Computed values

AM05 gives InAl4PAs4 (space group Imm2) a volume of 23.4 Å³ per atom.

HSE12s+SOC gives Ti3S (space group R-3c) a volume of 16.6 Å³ per atom.